First-principles data

| compound | space group | system | functional | remark | ΔHf [eV atom⁻¹] |
|---|---|---|---|---|---|
| Ti3 W2 | R3̄m | - | PBEsol | - | -0.02 |
| ordered In₀.₅Ga₀.₅Se | P4/mmm | - | LDA | doubtful: it includes the strain energy of another functional's geometry | -0.40 |
| Li1 P1 Sr1 | P6₃/mmc | - | PBEsol | - | -1.00 |
| Ag3 H7 Hf1 | Fmm2 | - | r2SCAN | doubtful: it includes the strain energy of another functional's geometry | 0.10 |
| Cr6PdGa | Pm-3 | - | LAK | doubtful: it includes the strain energy of another functional's geometry | 0.62 |
| Bi1 S1 Tl1 | C2/m | - | MS1 | doubtful: it includes the strain energy of another functional's geometry | -0.05 |
| Al1 B1 Ca1 O6 Sn1 | R3 | - | RPA@r2SCAN | doubtful: it includes the strain energy of another functional's geometry | -2.62 |
| Al4 Co1 Cu2 | C2/m | - | PET-OMat-S (machine-learned potential) | - | -0.13 |
| Ba1 Cd1 Cu2 P2 | P3̄m1 | - | WC | doubtful: it includes the strain energy of another functional's geometry | -0.42 |
| Mo2 Ta3 W3 | Immm | - | HSE06 | - | -0.13 |
| Ba1 In1 O6 Ti2 | Cm | - | PBEsol | - | -2.65 |
| IrRhPt4Al8 | P2/m | - | rev-vdW-DF2 | - | -1.00 |
| O7 S1 Sn4 | R3 | - | PBEsol | - | -1.39 |
| Ni2Pd2Au3In2 | P1 | P1 order | HSE06 | doubtful: it includes the strain energy of another functional's geometry | -0.26 |
| Ag2 Cu7 Sn3 | P3m1 | - | r2SCAN | doubtful: it includes the strain energy of another functional's geometry | 0.15 |
| Co1 Mo1 W1 | Imm2 | - | LDA | doubtful: it includes the strain energy of another functional's geometry | 0.25 |